{"compound": "Co₄Rh", "space_group": "#166", "method": "PET-OMat-S (machine-learned potential)", "Voigt–Reuss–Hill shear modulus [GPa]": 102.8, "E_VRH [GPa]": 258.1, "elastic constant C11 [GPa]": 347.7, "elastic constant C12 [GPa]": 106.9, "elastic constant C13 [GPa]": 78.46, "elastic constant C33 [GPa]": 360.1}
{"compound": "Al₅V₄", "space_group": "#139", "method": "PET-OMat-S (machine-learned potential)", "Voigt–Reuss–Hill shear modulus [GPa]": 55.60, "E_VRH [GPa]": 145.9, "elastic constant C11 [GPa]": 230.9, "elastic constant C12 [GPa]": 55.66, "elastic constant C13 [GPa]": 104.2, "elastic constant C33 [GPa]": 175.5}
{"compound": "AuPb₂I₇", "space_group": "#2", "method": "PET-OMAD-S (machine-learned potential)", "Voigt–Reuss–Hill shear modulus [GPa]": 6.84, "E_VRH [GPa]": 17.29, "Poisson's ratio from the Hill-averaged bulk and shear moduli": 0.264, "polycrystalline longitudinal elastic wave velocity v_l [km/s]": 1.804, "S-wave velocity of the polycrystalline material [km/s]": 1.022, "θ_D from elastic constants [K]": 100.6}
{"compound": "Cu₃Sc₂", "space_group": "#139", "method": "MACE-MPA-0 (machine-learned potential)", "Voigt–Reuss–Hill shear modulus [GPa]": 44.30, "E_VRH [GPa]": 114.5, "elastic constant C11 [GPa]": 135.9, "elastic constant C12 [GPa]": 75.35, "elastic constant C13 [GPa]": 69.57, "elastic constant C33 [GPa]": 126.9}
{"compound": "Ni₃Pd₂Pt₂Fe₃", "space_group": "#99", "method": "MACE-MPA-0 (machine-learned potential)", "Voigt–Reuss–Hill shear modulus [GPa]": 75.06, "E_VRH [GPa]": 199.4, "elastic constant C11 [GPa]": 314.8, "elastic constant C12 [GPa]": 98.11, "elastic constant C13 [GPa]": 165.8, "elastic constant C33 [GPa]": 250.2}
{"compound": "AlPtCoTi", "space_group": "#119", "method": "MACE-MPA-0 (machine-learned potential)", "Voigt–Reuss–Hill shear modulus [GPa]": 73.31, "E_VRH [GPa]": 196.3, "elastic constant C11 [GPa]": 266.8, "elastic constant C12 [GPa]": 150.7, "elastic constant C13 [GPa]": 181.4, "elastic constant C33 [GPa]": 275.8}
{"compound": "BaGeP₂", "space_group": "#122", "method": "PET-OMAD-S (machine-learned potential)", "Voigt–Reuss–Hill shear modulus [GPa]": 20.32, "E_VRH [GPa]": 53.27, "elastic constant C11 [GPa]": 105.8, "elastic constant C12 [GPa]": 48.71, "elastic constant C13 [GPa]": 28.18, "elastic constant C33 [GPa]": 47.19}
{"compound": "Fe₄V₃TaP₄", "space_group": "#6", "method": "PET-OMat-S (machine-learned potential)", "Voigt–Reuss–Hill shear modulus [GPa]": 129.3, "E_VRH [GPa]": 327.5, "highest Γ-point phonon frequency of the simulation cell [1/cm]": 444.3, "energy of mixing ΔE_mix (reference states: VFeP and TaFeP, both in space group Pnma) [meV/atom]": 3.286, "Poisson's ratio from the Hill-averaged bulk and shear moduli": 0.266, "polycrystalline longitudinal elastic wave velocity v_l [km/s]": 7.128}